First-principles data

DFT-r2SCAN predicts that a Zn_{i} center in hexagonal lanthanum(III) oxide (P-3m1, trigonal) has a nearest-neighbour distance d_NN of Zn (neighbour: O), charge -1 of 2.29 Å.